Simulation summary

| Crystal | Space group | System | Method | Remark | Result |
|---|---|---|---|---|---|
| Ge₄Se₃S | P1̄ | B substituting for Se, ordered compound, not a random alloy, Wyckoff site 2i, 3 × Ge at d_avg = 2.56 Å | DFT-HSE06 | this charge state isn't settled | nearest-neighbour distance d_NN of B (neighbour: Se), charge +3 2.01 Å; boron displacement from the lattice site in the +3 charge state 3.17 Å; nearest-neighbour distance d_NN of B (neighbour: Se), charge +1 2.09 Å; boron displacement from the lattice site in the +1 charge state 1.28 Å; nearest-neighbour distance d_NN of B (neighbour: Ge), charge 0 2.11 Å; boron displacement from the lattice site in the 0 charge state 1.14 Å |
| GeAsSe | Pnna | interstitial B | DD-RSH-CAM | - | nearest-neighbour distance d_NN of B (neighbour: Se), charge +3 2.08 Å; nearest-neighbour distance d_NN of B (neighbour: Ge), charge -1 2.08 Å |
| cadmoselite (cadmium selenide) | - | B substituting for Cd | DD-RSH-CAM | - | nearest-neighbour distance d_NN of B (neighbour: Se), charge +1 2.12 Å; boron displacement from the lattice site in the +1 charge state 0.01 Å |
| 2H-molybdenum diselenide | - | B substituting for Mo | DD-RSH-CAM | - | nearest-neighbour distance d_NN of B (neighbour: Se), charge +1 2.03 Å; boron displacement from the lattice site in the +1 charge state 0.91 Å; nearest-neighbour distance d_NN of B (neighbour: Se), charge 0 2.03 Å; boron displacement from the lattice site in the 0 charge state 0.92 Å; nearest-neighbour distance d_NN of B (neighbour: Se), charge -1 2.03 Å; boron displacement from the lattice site in the -1 charge state 0.92 Å |
| As2Se3 | C2/m | B on Se's site, on the 4i site with 3 As neighbours at a mean 2.59 Å | r2SCAN+rVV10 | this charge state isn't settled | nearest-neighbour distance d_NN of B (neighbour: Se), charge +1 1.91 Å; boron displacement from the lattice site in the +1 charge state 0.52 Å; nearest-neighbour distance d_NN of B (neighbour: Se), charge -2 1.96 Å; boron displacement from the lattice site in the -2 charge state 0.47 Å |
| gamma-InSe | R3m | interstitial B | DFT-HSE06 | this charge state isn't settled | nearest-neighbour distance d_NN of B (neighbour: Se), charge +3 1.98 Å; nearest-neighbour distance d_NN of B (neighbour: Se), charge +1 1.96 Å; nearest-neighbour distance d_NN of B (neighbour: Se), charge 0 1.82 Å; nearest-neighbour distance d_NN of B (neighbour: Se), charge -1 1.87 Å |